First-principles data

(110)-oriented tetragonal NiTaO4 surface (space group I4_1md, tetragonal), 4.6 Å film | PET-OMat-S (machine-learned potential) | specific surface energy 0.88 J m⁻²
(101)-oriented tetragonal CaNiAgGe surface (space group P4/nmm, tetragonal), 11.0 Å film | r2SCAN | density of states within about 0.2 eV of the Fermi energy 0.425 states/eV per atom
trigonal ordered Zr0.25Ti0.75Zn2 (space group P3m1, trigonal) | HSE06 | density of states within about 0.4 eV of the Fermi energy 0.347 states/eV per atom | DOS spin polarization near E_F -8.10 % | largest on-site spin moment 1.575 μB
tetragonal Ir4Ni5 (space group I4/mmm, tetragonal), neutral V_Ni center (next to 6 Ir and 6 Ni), 27-atom cell, Ni-rich | HSE06 (remark: doubtful: it includes the strain energy of another functional's geometry) | ΔE_f 1.43 eV
tetragonal ZrPd2Ag (space group P4/mmm, tetragonal) | HSE06 (remark: doubtful: it includes the strain energy of another functional's geometry) | enthalpy of formation -0.65 eV atom⁻¹
Ta4BiS7 (space group C2/m), close pair | r2SCAN | density of states within about 0.4 eV of the Fermi energy 0.476 states/eV per atom
tetragonal LaPtIn3 (space group I4mm, tetragonal), Sn_In center (9-fold site), 1 in 15 | r²SCAN+D3(BJ)-ATM | density of states within about 0.4 eV of the Fermi energy 0.430 states/eV per atom
rhombohedral Al7P4As2Sb (space group R3m, rhombohedral), neutral V_P center (site 3 of 4), 56-atom cell | HSE06 | calculated energy gap between occupied and unoccupied states 0.000 eV
orthorhombic ZrMnP (space group Pnma, orthorhombic), Hf_Zr center, 25% Hf | PBEsol+DMFT | highest long-lived on-site d-electron moment in the paramagnetic (PM) phase 1.666 μB | maximum short-time (τ = 0) d-shell moment 2.445 μB
Pd2Bi2TeSe (space group P21) | PET-MAD-S 1.6 (machine-learned potential) | atomic volume 24.3 Å³/atom
(110)-oriented tetragonal Ca2PtAu surface (space group P4/mmm, tetragonal), 9.9 Å film | r²SCAN+SOC | workfunction 2.88 eV
TaPt5, film, in (110) orientation,, about 14 Å thick ({311} on the underlying cubic axes), with Pd for the outermost Pt | vdW-DF-C09 | workfunction 4.87 eV